First-principles data

At the HSE06 level, AlCdSbS in I212121 shows a formation energy per atom of -0.5 eV/atom.

At the r2SCAN level, the nickel iridium oxide NiIr3O6 in P2/m shows a formation energy per atom of -0.8 eV/atom.

At the r2SCAN level, the lanthanum neodymium gallium oxide LaNd3Ga4O12 in Pm shows a formation energy per atom of -2.9 eV/atom.

At the r2SCAN level, Ce2OS2 in P21/c shows a formation energy per atom of -2.9 eV/atom.

At the r2SCAN+rVV10 level, the indium aluminum antimonide In7AlSb8 in F-43m shows a formation energy per atom of -0.2 eV/atom.

At the r2SCAN level, Rh6CaSi3As in P-6m2 shows a formation energy per atom of -0.9 eV/atom.

At the r2SCAN level, La4S3 in I-43d shows a formation energy per atom of -1.9 eV/atom.

At the r2SCAN level, the Ca-Ni-Al compound Ca3Ni3Al in Cmcm shows a formation energy per atom of -0.2 eV/atom.

At the r2SCAN level, the strontium copper phosphide SrCu5P2 in R-3m shows a formation energy per atom of -0.2 eV/atom.

At the r2SCAN level, Ta8Mo in I4/mmm shows a formation energy per atom of 0.0 eV/atom.

At the r2SCAN level, the hafnium zirconium nitride Hf3Zr5N8 in P-3m1 shows a formation energy per atom of -2.0 eV/atom.

At the r2SCAN+rVV10 level, magnesium metaborate (MgB2O4) in Pbcn shows a formation energy per atom of -2.7 eV/atom.

According to r2SCAN, YAgSb2 in P4/nmm has a formation energy per atom of -0.7 eV/atom.

At the r2SCAN+rVV10 level, the sodium copper telluride NaCu2Te2 in P-3m1 shows a formation energy per atom of -0.4 eV/atom.

At the r2SCAN+U+rVV10 level, the potassium manganese bromide KMnBr3 in Pnma shows a formation energy per atom of -1.6 eV/atom.

According to r2SCAN, the gallium osmium oxide GaOsO4 in I41md has a formation energy per atom of -1.5 eV/atom.

At the r2SCAN+rVV10 level, cubic barium dichloride shows a formation energy per atom of -3.0 eV/atom. Experimentally, BaCl2 (Pnma) has a formation enthalpy of -855 kJ/mol (298 K).

At the r2SCAN level, the Hf-Cu compound HfCu2 in I4/mmm shows a formation energy per atom of -0.1 eV/atom.

At the r2SCAN+U level, the magnesium nickel manganese oxide MgNiMn3O8 in R-3m shows a formation energy per atom of -1.9 eV/atom.

According to r2SCAN, the scandium vanadium oxide Sc3VO6 in R-3 has a formation energy per atom of -3.5 eV/atom.

According to PBEsol, the Mg-Hg compound Mg2Hg in Pnma has a formation energy per atom of -0.3 eV/atom. When Mg2Hg (phase not stated) is measured, the formation enthalpy is -79.9 kJ/mol (298 K, Knudsen effusion mass spectrometry).

At the r2SCAN+rVV10 level, Cs2LiNbTe4 in Fddd shows a formation energy per atom of -1.0 eV/atom.

According to r2SCAN+rVV10, the indium telluride In3Te2 in R-3m has a formation energy per atom of -0.2 eV/atom.

According to r2SCAN, tungsten aluminium boride MAB phase has a formation energy per atom of -0.3 eV/atom.

At the r2SCAN level, antiperovskite InLa3O shows a formation energy per atom of -1.6 eV/atom.

At the HSE06 level, Sc2SiTe in R-3m shows a formation energy per atom of -1.1 eV/atom.

According to r2SCAN+U, lanthanum(III) molybdate (La2Mo3O12) in C2/c has a formation energy per atom of -2.6 eV/atom. Experiment gives La2Mo3O12 (C2/c) a formation enthalpy of -4324 kJ/mol, or -2.636 eV/atom (monoclinic).

At the r2SCAN level, chalcopyrite ZnGeP2 in I-42d shows a formation energy per atom of -0.3 eV/atom. As measured, ZnGeP2 (I-42d) has a formation enthalpy of -96.7 kJ/mol.

At the r2SCAN+rVV10 level, PdInSn2 in Cmce shows a formation energy per atom of -0.3 eV/atom.

According to r2SCAN, Tm3N2S in P-3m1 has a formation energy per atom of -2.2 eV/atom.

At the r2SCAN level, the Sr-La-Ir compound SrLaIr in P21/m shows a formation energy per atom of -0.5 eV/atom.

According to r2SCAN, the magnesium nickel tantalum oxide Mg2NiTa2O8 in C2/c has a formation energy per atom of -2.8 eV/atom.